First-principles data

HSE06 run on La2Sc4As2S (Cm), -0.8% biaxial strain in the (001) plane finished: calculated energy gap = 0.00 eV
MACE-MPA-0 (machine-learned potential) run on Al7Sb5As2 (R3m, no. 160) finished: single-crystal elastic constant C44 = 23.08 GPa, polycrystalline Poisson's ratio ν (Hill average) = 0.304, estimated Vickers hardness (empirical correlation) = 3.882 GPa, polycrystalline P-wave velocity = 4.765 km s⁻¹, transverse sound velocity v_t of the polycrystalline aggregate = 2.528 km s⁻¹, θ_D from elastic constants = 277.2 K
MACE-MPA-0 (machine-learned potential) run on Zn2SiTe4 (I-42m) (remark: without LO-TO splitting) finished: ω_max(Γ) = 344 1/cm
r²SCAN run on MnNi2 (P2_1/m, no. 11), +3% uniaxial strain along [100] (remark: doubtful: the cells may be in different spin or electronic states, so their differences needn't come from the stated change) finished: magnetization M = 0.05 μ_B/atom
optB88-vdW run on Hf2ZrN (Cmmm, no. 65) finished: E_form = -1.14 eV/atom
MACE-MPA-0 (machine-learned potential) run on UPt2Al3 (P6/mmm, no. 191) (remark: not the ground state) finished: single-crystal elastic constant C44 = 72.88 GPa, polycrystalline Poisson's ratio ν (Hill average) = 0.289, polycrystalline P-wave velocity = 4.525 km s⁻¹, transverse sound velocity v_t of the polycrystalline aggregate = 2.464 km s⁻¹, θ_D from elastic constants = 315.2 K
r²SCAN run on Hf2WC2N (Imm2) finished: E_form = -0.95 eV/atom
SG4 run on Nb3Ni4 (I4/mmm) finished: DOS within ~0.2 eV of E_F = 0.692 states/eV per atom